Simulation summary

When VSc2N3 in No. 164 is calculated with MACE-MPA-0 (machine-learned potential), the V/N is 10.4 Å³ per atom.